Simulation summary

Calculations on an F atom (bonded to Mo; 2.1 Å above the adsorbate-free surface's top heavy atom) of intact adsorbed MoF6 on uncovered, distorted (100) face of TaN in its cubic phase (areal coverage of 0.65 per square nanometer) with RPBE ΔSCF on r2SCAN+rVV10 geometries (remark: its lab check passed, but had no case like this; the thin slab distorts; the surface is metastable, as it has a lower form; the slab is probably too thin, so it may be 0.4 eV off; at best metastable, as a reacted form is lower) yield an E_B(F 1s) (E_F = 0, calibrated to one experimental line) of 683.42 eV.
Calculations on CH2C(CH)CH2 adsorbed on Al-terminated θ-CuAl2(001) with RPBE//rev-vdW-DF2 (remark: the same calculation in rev-vdW-DF2 missed its lab check; the surface itself rearranges) yield an E_form using CH4 gas and H2 gas as references of 4.47 eV.
With r2SCAN+rVV10, we obtain for Al0.75Sc0.25N (wurtzite), Zn content 2.08% and Si content 2.08% of cation sites (zero stress, one Al34Sc12SiZnN48 SQS supercell, coherent switching path through the planar layered-hexagonal structure) (remark: this method missed its lab check; real films switch at far lower fields) a homogeneous-switching coercive field from the path's steepest slope, forward of 18.0 MV/cm and a backward-switching intrinsic E_c, from the steepest gradient of the energy–polarization path of 17.1 MV/cm.
Calculations on tetragonal-phase (P4mm) BaTiO3(001) with RuO2-terminated SrRuO3(001) top and bottom contacts shorted together (21 cation planes thick, ending in BaO, cubic perovskite SrRuO3 strained to fit the film, abrupt single-domain model, at the interface that the polarization points toward) with r2SCAN+rVV10 (remark: not checked against measurements) yield a distance between the film's outermost cation plane and the first electrode plane of 1.97 Å, an out-of-plane buckling of the electrode's atomic layer adjacent to the film of 0.03 Å, an electrode Bader charge (half nearest the interface) of -1.89 e/nm², an average Bader charge of the film's outermost O atoms of -1.19 e and a signed distance from the film's outermost cation plane to its outermost oxygen atom (outward positive) of -0.11 Å.